- YNb3N4 (R-3m): r2SCAN meta-GGA modulus of rigidity 147.1 GPa, tensile modulus 375 GPa
- NbKCl6 (P2_1): HSE06 hybrid DFT calculated minimum direct band gap 3.34 eV
- MnTe (P4/nmm), transition: Néel: PBE force theorem, mean field MFA Néel temperature from force-theorem Jij 1053 K
- HgAgTeI (Pmma): HSE06+D3 total magnetic moment per atom 0.00 μ_B/atom
- PbLu2O4 (Pnma): r2SCAN meta-GGA theoretical density 10.29 g/cm3, decomposition energy (negative if stable) 78 meV/atom, E_coh per atom 6.30 eV/atom
- Pd3Tl3S2 (P-3m1): r2SCAN meta-GGA heat of formation -0.33 eV/atom
- FeOsCl8 (C2/c): r2SCAN+U+rVV10 heat of formation -0.77 eV/atom
- Fe2NiLi3F12 (I4_1md): r2SCAN+U theoretical density 3.66 g/cm3
- Fe4RaS7 (P1): r2SCAN meta-GGA cell volume per atom 22.6 Å³/atom
- TcCs2Br6 (Fm-3m): HSE06 hybrid DFT calculated band gap 2.73 eV
- MoLiCsO4 (F-43m): r2SCAN meta-GGA total magnetic moment per atom 0.00 μ_B/atom
- BaLi4Te3 (P4/mmm), element: Ba: PBEsol, harmonic minimum PBEsol ω_opt at Γ (< 0 if imaginary) 49 1/cm, highest Γ-point phonon frequency without LO-TO splitting (PBEsol) 387 1/cm, minimum phonon wavenumber over wave vectors that double the unit cell (DFT-PBEsol, negative when imaginary) 25 1/cm, most negative imaginary-mode wavenumber calculated with the PBEsol functional (0 if none) 0 1/cm, PBEsol highest phonon frequency ω_max 407 1/cm, ⟨ωph⟩ from PBEsol 188 1/cm